First-principles data

1. CoIn2LaTe [P4/mmm]: r2SCAN+rVV10 volume 25.2 Å^3/atom